crystal & space group & case & functional & remark & Ea for diffusion at constant cv [eV] \\
\hline
AuAl2 & Fm-3m & Nb migration by the vacancy mechanism, on Al's site, paired with a vacancy of Al & DFT (r2SCAN) & this method missed its lab check & 1.04 \\